First-principles data

Task: estimate the HSE06 on r2SCAN geometries result for an O atom (neighbours Ga at 1.93 Å (which has 5 O), In at 2.15 Å (4 O), In at 2.19 Å (6 O), In at 2.21 Å (5 O); 3.16 Å from the defect) at an O vacancy (charge +1; the missing O was bonded to 1 In, 1 Ga and 1 Zn; nearest metals In at 2.3 Å, Zn at 2.6 Å, Zn at 2.8 Å, Ga at 2.9 Å and In at 3.1 Å) in InGaZnO4 (amorphous, low density, 5.24 g/cm³) (remark: a learned potential made the glass; it may ionize in a larger cell; this form is never the stable one in HSE06).
Answer: s-projected atomic spin population (PAW sphere) 0.011 electrons and p spin population ρp inside the atom's PAW sphere 0.043 electrons